Task: estimate the r2SCAN meta-GGA result for an O atom (bonded to 2 Ga and 2 Zn; 3.60 Å from the defect) at interstitial H (charge -1; as a hydroxyl; nearest metals Zn at 2.5 Å, In at 2.5 Å, In at 2.7 Å, Zn at 2.7 Å and Zn at 2.8 Å) in amorphous InGaZnO4 generated with a cooling rate of 270 K/ps (remark: not checked against measurements; a learned potential made the glass; the structure isn't a minimum in HSE06; it may ionize in a larger cell; metals trap two of the electrons, and in HSE06 such forms are almost never as stable as charge +1; includes a lasting rearrangement of the glass; without the cell's charged background, about 0.2 eV higher per unit of positive charge; with the core hole its sign may differ).
Answer: initial-state O 1s binding energy relative to the average for oxygen in the defect-free film 0.55 eV and O 1s binding energy shift without final-state effects, relative to the same atom in the absence of the defect 0.16 eV

Task: estimate the HSE06 + Boltzmann transport with a constant mean free path result for Li2Rh3B2 (space group Pbam, No. 55) (relaxed using the r2SCAN functional, c the shortest axis and b the longest) (remark: not checked against measurements).
Answer: orbital MR (B ⊥ I, Bλ = 100 T nm, three-axis average) 1.1 %, orbital MR (B ⊥ I, Bλ = 1000 T nm, three-axis average) 30 %, longitudinal orbital magnetoresistance Δρ/ρ at Bℓ = 100 T nm, averaged over three axes 0.34 % and longitudinal orbital magnetoresistance Δρ/ρ at Bℓ = 1000 T nm, averaged over three axes 9.0 %